Within r2SCAN+rVV10, Ba4MgHgP4 in Cm is found to have a formation energy of -1.11 eV/atom.
Within r2SCAN meta-GGA, Na2PdH6 in P-3m1 is found to have a formation energy of -0.19 eV/atom.
Within HSE06 hybrid DFT, AgCd2GaTe4 in I-42m is found to have a formation energy of -0.49 eV/atom.
Within r2SCAN meta-GGA, K2Cu2Cd(CN)6 in Cm is found to have a formation energy of 0.07 eV/atom.
Y2ZnPbBi in P6_3/mmc was studied in r2SCAN meta-GGA, where its formation energy equals -0.78 eV/atom.
Within r2SCAN meta-GGA, BiPt4Te3 in Imm2 is found to have a formation energy of -0.22 eV/atom.
Cs2NaLaP2 in Ibam was studied in r2SCAN meta-GGA, where its formation energy equals -0.85 eV/atom.
BaTiFeAs2 in P3m1 was studied in r2SCAN meta-GGA, where its formation energy equals -0.83 eV/atom.
TlVF6 in P4_2/mcm was studied in r2SCAN meta-GGA, where its formation energy equals -2.77 eV/atom.
Within r2SCAN meta-GGA, Sr6NiZn3 in C2/m is found to have a formation energy of -0.10 eV/atom.
Within r2SCAN meta-GGA, Sc2OsIr in Fm-3m is found to have a formation energy of -0.77 eV/atom.
Within r2SCAN meta-GGA, CsNiH2 in Cmcm is found to have a formation energy of -0.18 eV/atom.
Within r2SCAN meta-GGA, KTaSe3 in P21/c is found to have a formation energy of -1.11 eV/atom.
Within r2SCAN meta-GGA, Mg2NbN3 in P-1 is found to have a formation energy of -1.23 eV/atom.
TmMgPt2 in Fm-3m was studied in DFT (PBE), where its formation energy equals -1.05 eV/atom.
Within r2SCAN meta-GGA, Fe4Co5Ge3 in Pmmm is found to have a formation energy of -0.12 eV/atom.
CoO(OH) in Pmn2_1 was studied in r2SCAN meta-GGA, where its formation energy equals -1.23 eV/atom.
Within r2SCAN+rVV10, Gd3Au3Bi4 in I-43d is found to have a formation energy of -0.77 eV/atom.
Within r2SCAN+rVV10, NaZrO(PO4) in C2/c is found to have a formation energy of -2.97 eV/atom.
CoMnF6 in P4/mmm was studied in r2SCAN+U, where its formation energy equals -2.42 eV/atom.
Within r2SCAN meta-GGA, La2Al3I15 in R32 is found to have a formation energy of -1.17 eV/atom.
Within r2SCAN+rVV10, MnNi6GeTe in Cmcm is found to have a formation energy of -0.23 eV/atom.
CsNaCu2Se4 in P-421m was studied in r2SCAN+rVV10, where its formation energy equals -0.56 eV/atom.
Within HSE06 hybrid DFT, Pb2ZnF6 in P2_1/c is found to have a formation energy of -2.42 eV/atom.